## monoclinic CdHgZnTe3 (cadmium mercury zinc telluride) (Cm)
HSE06@PBE results
calculated energy gap: 1.00 eV